First-principles data

Calculations on the product complex of the gas-phase ligand exchange ScCp2Cl + GeH4 → ScHCp2 + GeH3Cl (singlet spin state) with ωB97X-D3(BJ) yield a r(Ge–Cl) for the bond made in the reaction of 2.27 Å and a MBO of the Ge–Cl bond that forms in the reaction of 0.82.